Formula & Space group & Theory & Calculated smallest direct gap [eV] \\
\hline
Cu2O3 & R-3c & r²SCAN & 0.72 \\